Computed values

Task: estimate the transition-state theory on rev-vdW-DF2//r2SCAN+rVV10 result for the reaction O-Ru(EtCp)* + H2O → O-Ru(OH)* + EtCpH (co-reactant's ligand exchange; following O-H* + Ru(EtCp)(dmpd) → O-Ru(EtCp)* + Hdmpd; the grafted Ru is bonded to one O and one OH of the surface; dmpd = 2,4-dimethylpentadienyl) on α-cristobalite SiO2(101) with 4.9 single silanols per nm² (1.63 nm² cell) (remark: r2SCAN+rVV10 missed its lab check on barriers; a lower path may exist; a spin crossing wasn't calculated; the products lie above the transition state).
Answer: log10[k(300 °C)/s⁻¹], starting from the adsorbed state 5.5 and log10[k(400 °C)/s⁻¹], starting from the adsorbed state 6.5

Q: What does transition-state theory on rev-vdW-DF2//r2SCAN+rVV10 give for the reaction SiH2Cl2(g) → SiH2Cl* + Cl* (dissociative adsorption) at the two atoms of one dimer (bare Si and bare Si) on otherwise Cl-passivated Si(001)-2×1 surface (A = 2.36 nm² per surface cell) (remark: r2SCAN+rVV10 missed its lab check on barriers)?
A: The log10[k(800 °C)/s⁻¹], starting from the adsorbed state is 11.6 and the log10[k(1000 °C)/s⁻¹], starting from the adsorbed state is 11.7.